According to r²SCAN, Ga4TaNb3O16 in C2 (-2.4% uniaxial deformation along [001]) has an energy relative to the unstrained cell of 5.653 meV/atom and a uniaxial stress, positive in tension of -6.878 GPa.
According to MACE-MPA-0 (machine-learned potential), AgCuPS4 in I-4 (ε_biax = +1.5% in the (001) plane, all other strains zero) has an energy relative to the unstrained cell of 1.871 meV/atom and a mean in-plane stress, positive in tension of 0.895 GPa.
At the GGA-PBEsol level, SrPbCu4O6 in C2/m (-4.5% uniaxial deformation along [100]) shows an energy relative to the unstrained cell of 18.84 meV/atom and a uniaxial stress, positive in tension of -10.31 GPa.
According to GGA-PBEsol, NaAgBaFeV2O8 in P3m1 ((0001)-plane biaxial strain: +2%) has an energy relative to the unstrained cell of 6.034 meV/atom and a mean in-plane stress, positive in tension of 3.966 GPa.
According to GGA-PBEsol, TaNbW6 in P4/mmm ((001)-plane biaxial strain: +3%) has an energy relative to the unstrained cell of 44.00 meV/atom and a mean in-plane stress, positive in tension of 15.01 GPa.
At the rev-vdW-DF2 level, Mo2ReS4Se2 in Cm ((001)-plane biaxial strain: -0.75%) shows an energy relative to the unstrained cell of 0.834 meV/atom and a mean in-plane stress, positive in tension of -0.866 GPa.
According to PET-MAD-S 1.6 (machine-learned potential), Ca3Au2Zn2Sb4 in P-3m1 (+2.4% biaxial strain in the (0001) plane) has an energy relative to the unstrained cell of 14.82 meV/atom and a mean in-plane stress, positive in tension of 3.022 GPa.
According to MACE-MPA-0 (machine-learned potential), MgLaPtIn3 in Pmma ((001)-plane biaxial strain: -4.5%) has an energy relative to the unstrained cell of 36.65 meV/atom and a mean in-plane stress, positive in tension of -5.777 GPa.
At the rev-vdW-DF2 level, Sc6SeTe8 in P3m1 ((0001)-plane biaxial strain: -1%) shows an energy relative to the unstrained cell of 1.684 meV/atom and a mean in-plane stress, positive in tension of -0.895 GPa.
At the SevenNet-l3i5 (machine-learned potential) level, CdHg3Zn3Te7 in R3m ((0001)-plane biaxial strain: +1.2%) shows an energy relative to the unstrained cell of 2.098 meV/atom and a mean in-plane stress, positive in tension of 0.822 GPa.
According to PET-MAD-S 1.6 (machine-learned potential), HfZn3Ga3 in R-3m ((0001)-plane biaxial strain: -1.5%) has an energy relative to the unstrained cell of 5.324 meV/atom and a mean in-plane stress, positive in tension of -3.307 GPa.
At the MACE-MPA-0+D3(BJ) (machine-learned potential) level, R-Nb2O5 ((010)-plane biaxial strain: +1%) shows an energy relative to the unstrained cell of 2.013 meV/atom and a mean in-plane stress, positive in tension of 2.187 GPa.